{"formula": "PdSn", "sg": "P63/mmc", "xc": "DFT (r2SCAN)", "spectral position of the reflectivity minimum [nm]": 720, "reflectance at the dip minimum [%]": 58}
{"formula": "Ho(NO3)3", "sg": "P21/c", "xc": "r2SCAN+rVV10 shifted to the HSE06 gap", "RI (long-wavelength limit)": 1.70, "optical permittivity ε_opt": 2.89, "real part of the complex refractive index at 589 nm": 1.73, "optical birefringence (λ → ∞)": 0.125, "optical anisotropy Δn (589 nm)": 0.134, "Abbe no.": 39}
{"formula": "CuGaO2", "sg": "I-42d", "xc": "DFT (r2SCAN)", "density [g/cm³]": 5.85, "experiment": "CuGaO2 (R-3m): density 6.034 g/cm³ (X-ray)"}
{"formula": "Zr4CoN2", "sg": "Cmcm", "xc": "DFT (r2SCAN)", "compression modulus [GPa]": 178}
{"formula": "Tl3Y2AcTe6", "sg": "C2/m", "xc": "r2SCAN+rVV10", "n(Tl 6s) per atom summed over filled states": 1.9, "VBM-referenced center of mass of the occupied Tl 6s partial DOS [eV]": -5.20, "n(Tl 6p) per atom summed over filled states": 1.0, "n(Y 4d) per atom summed over filled states": 1.8, "n(Ac 6d) per atom summed over filled states": 1.9, "n(Ac 5f) per atom summed over filled states": 0.4}
{"formula": "Sc5Tl6", "sg": "Immm", "xc": "DFT (r2SCAN)", "average volume per atom [Å³/atom]": 24.4}
{"formula": "CaMnZnH6", "sg": "P63/mmc", "xc": "DFT (r2SCAN)", "average volume per atom [Å³/atom]": 8.6}
{"formula": "YScOSe2", "sg": "P4/nmm", "xc": "DFT (r2SCAN)", "principal EFG component Vzz at the Y site [×10²¹ V/m²]": 7.30, "Y quadrupolar asymmetry parameter ηQ": 0.00, "principal EFG component Vzz at the Sc site [×10²¹ V/m²]": -4.34, "Sc quadrupolar asymmetry parameter ηQ": 0.00, "absolute value of eQV_zz/h at the scandium nucleus [MHz]": 23.1, "max. NQR freq. (Sc) [MHz]": 4.95}